DFT results

amorphous InGaZnO4 of low density (5.24 g/cm³), In atom (bonded to 6 O; 3.08 Å from the defect) at interstitial H (charge -1; as H on metal; nearest metals Zn at 1.6 Å, Zn at 1.7 Å, Ga at 2.7 Å, Zn at 3.1 Å and In at 3.1 Å) | r2SCAN (remark: not checked against measurements; a learned potential made the glass; usually not the lowest form at this charge; without the cell's charged background, about 0.2 eV higher per unit of positive charge; with the core hole its sign may differ) | initial-state contribution to the In 1s binding energy shift from the average over In atoms in the defect-free film: 0.11 eV | defect-induced initial-state shift in the In 1s binding energy of the same atom: 0.09 eV